First-principles data

When the half-Heusler TiNiSi (110) surface (7.8 Å thick layer) is calculated with PBEsol, the γ_surf is 2.61 J/m^2.

We ran PBE+D3 on the MgZn5O6 (10-10) surface (P31m) (9.7 Å thick layer) (remark: doubtful: it includes the strain energy of another functional's geometry) and found that its γ_surf is 1.28 J/m^2.